DFT results

[r2SCAN meta-GGA] Ti2Fe2RhPdAl2 (P-4m2): net magnetic moment μ = 0.12 μB/atom
[r2SCAN meta-GGA] Y6IrO12 (R-3, No. 148), uniaxial strain ∥ [0001]: +1.5%: net magnetic moment μ = 0.16 μB/atom
[PBEsol+SOC] MoCo7 (P-6m2): net magnetic moment μ = 0.85 μB/atom
[DFT (PBEsol)] MnCu3Zn4 (P4/mmm), +1.5% biaxial strain in the (100) plane, other dimensions held: net magnetic moment μ = 0.33 μB/atom
[DFT (PBEsol)] CeNiAs2 (P4/nmm): net magnetic moment μ = 0.02 μB/atom
[r2SCAN meta-GGA] Mn2FePtNi8 (Cm, No. 8), -0.8% (100) biaxial strain: net magnetic moment μ = 1.36 μB/atom
[r2SCAN meta-GGA] NiGaSn2O6 (R3, No. 146): net magnetic moment μ = 0.17 μB/atom
[DFT (PBEsol)] Ti3Se4 (C2/m, No. 12), applied [010]–[001] shear of +2.4% (remark: doubtful): net magnetic moment μ = 0.03 μB/atom
[r2SCAN meta-GGA] Nb2Co7 (C2/m, No. 12) (remark: doubtful): net magnetic moment μ = 1.08 μB/atom
[r2SCAN meta-GGA] Rh5Mn (P-3m1, No. 164): net magnetic moment μ = 0.58 μB/atom
[PBEsol+SOC] CoRhAu (P4/nmm, No. 129): net magnetic moment μ = 0.68 μB/atom
[DFT-LDA] HfMnRhCo (F-43m, No. 216): net magnetic moment μ = 1.20 μB/atom
[DFT (PBEsol)] V2WMn2 (R-3m, No. 166), fixed V2WMo2 cell (remark: doubtful): net magnetic moment μ = 0.25 μB/atom
[DFT (PBEsol)] VSn2TaO8 (Immm, No. 71): net magnetic moment μ = 0.16 μB/atom
[DFT-LDA] Li2PbMnCl6 (P-1, No. 2), moments aligned ↑↑↓: net magnetic moment μ = 0.17 μB/atom
[optB88-vdW] BaLaMnO4 (I4mm): net magnetic moment μ = 0.57 μB/atom